formula & space group & case & functional & result \\
\hline
V2Pd3 & Immm & - & DFT-r2SCAN & magnetic moment per atom 0.00 Bohr magnetons per atom \\
ZnGa2Sb2Te & Imm2 & (132) surface & DFT-r2SCAN & E_surf 0.48 J m-2 \\
monoclinic Ca₂PdZrO₆ & No. 11 & - & DFT-r2SCAN & mean atomic volume 12.2 Å³/atom \\
monoclinic Sc₃Se₅ & No. 5 & - & r2SCAN+rVV10 & ΔH_f -1.80 eV/atom \\
hexagonal Sc₂SiSe₅ & No. 194 & - & r2SCAN+rVV10 & mean atomic volume 24.8 Å³/atom \\
cubic TiNbVIn & No. 216 & - & DFT-r2SCAN & ΔH_f -0.15 eV/atom \\
tetragonal Pt₂Se & No. 134 & no spin & r2SCAN+rVV10 & ΔH_f 0.05 eV/atom \\
orthorhombic BaBeO₂ & No. 64 & - & DFT-HSE06 & calculated bandgap energy 5.53 eV \\
orthorhombic BOF & No. 62 & - & diffusion Monte Carlo on cohesion (with LDA's fixed nodes) & cohesive energy E_coh from diffusion quantum Monte Carlo 6.04 eV/atom \\
(010)-oriented monoclinic CuAl₂PN₄ surface & No. 7 & - & DFT-r2SCAN & VBM depth below vacuum 4.33 eV \\
tetragonal CuBeO₂ & No. 131 & transition: Néel & HSE06 fit to orders & molecular-field Néel point (HSE06 fit to ordered spin states) 58 K; θ_CW (HSE06, fit to magnetic configurations) 14 K; spin-wave bandwidth (HSE06, total-energy mapping) 62 meV; magnon velocity from HSE06 energy mapping 7.6 km/s \\
orthorhombic Y₂Zn₂O₅ & No. 29 & - & DFT-r2SCAN & calculated bandgap energy 1.63 eV \\